- polar o-ZrO2 with 6.25% of the cations replaced by Te, mechanically free, single SQS configuration Zr30Te2O64, uniform polarization flip, spacer layers turn polar and polar layers turn into spacers: r²SCAN+rVV10 (remark: this method missed its lab check; the saddle didn't fully converge; another path to the same state is lower; real films switch at far lower fields) intrinsic switching field from the maximum slope of the energy path, forward 16.3 MV/cm, backward intrinsic coercive field (maximum-slope estimate from the switching path) 16.4 MV/cm
- wurtzite-structure GaN with 50% of its cation sites occupied by Sc, (0001) layer under equibiaxial strain of +2%, one Ga24Sc24N48 special quasi-random cell, domain-wall-free polarity inversion through the h-BN-like layered structure: r²SCAN (remark: the same calculation in r2SCAN+rVV10 missed its lab check; real films switch at far lower fields) intrinsic switching field from the maximum slope of the energy path, forward 11.2 MV/cm, backward intrinsic coercive field (maximum-slope estimate from the switching path) 11.0 MV/cm
- polar Pca2₁ phase of ZrO2 with 3.12 cat.% Sr and compensating vacancies on 1.56% of O sites, (001) epitaxial film, biaxial strain of 0%, alloy modelled by one Zr31SrO63 SQS, spatially uniform switching via a tetragonal structure: r²SCAN+rVV10 (remark: this method missed its lab check; real films switch at far lower fields) intrinsic switching field from the maximum slope of the energy path, forward 8.4 MV/cm, backward intrinsic coercive field (maximum-slope estimate from the switching path) 4.4 MV/cm
- polar orthorhombic (Pca21) Hf0.5Zr0.5O2 with Lu on 12.5% of the cation sites and Nb on 12.5% of the cation sites, no applied stress, one quasirandom Hf12Zr12Lu4Nb4O64 supercell, single-domain homogeneous reversal, Pbcm-mediated, O crossing from one side of the cation planes to the other: r²SCAN+rVV10 (remark: this method missed its lab check; real films switch at far lower fields) intrinsic switching field from the maximum slope of the energy path, forward 15.3 MV/cm, backward intrinsic coercive field (maximum-slope estimate from the switching path) 15.6 MV/cm
- polar o-Hf0.5Zr0.5O2 with 6.25% of the cations replaced by Ti, (001) film, +2% biaxial strain, Hf15Zr15Ti2O64 SQS cell, homogeneous polarization switching with polar and spacer layers interchanged: r²SCAN+rVV10 (remark: this method missed its lab check; the path passes a structure below both polar states; real films switch at far lower fields) intrinsic switching field from the maximum slope of the energy path, forward 27.3 MV/cm, backward intrinsic coercive field (maximum-slope estimate from the switching path) 29.0 MV/cm
- polar orthorhombic (Pca21) ZrO2 with Sc on 6.25% of the cation sites and compensating vacancies on 1.56% of the O sites, (111) film at -1% biaxial strain, one quasi-random Zr30Sc2O63 cell, uniform polarization reversal through the tetragonal structure: LDA (remark: the same calculation in r2SCAN+rVV10 missed its lab check; probably an upper bound; real films switch at far lower fields) intrinsic switching field from the maximum slope of the energy path, forward 8.2 MV/cm, backward intrinsic coercive field (maximum-slope estimate from the switching path) 8.7 MV/cm
- wurtzite-structure AlN with 8.33% of its cation sites occupied by La, (0001) layer under equibiaxial strain of +2%, one Al44La4N48 special quasi-random cell, domain-wall-free polarity inversion through the h-BN-like layered structure: r²SCAN (remark: the same calculation in r2SCAN+rVV10 missed its lab check; real films switch at far lower fields) intrinsic switching field from the maximum slope of the energy path, forward 28.2 MV/cm, backward intrinsic coercive field (maximum-slope estimate from the switching path) 27.7 MV/cm
- polar orthorhombic (Pca21) Hf0.5Zr0.5O2 with Gd on 6.25% of the cation sites and compensating vacancies on 1.56% of the O sites, stress-free, one quasi-random Hf15Zr15Gd2O63 cell, uniform polarization reversal with the polar and spacer layers swapping roles: r²SCAN (remark: the same calculation in r2SCAN+rVV10 missed its lab check; real films switch at far lower fields) intrinsic switching field from the maximum slope of the energy path, forward 10.7 MV/cm, backward intrinsic coercive field (maximum-slope estimate from the switching path) 7.7 MV/cm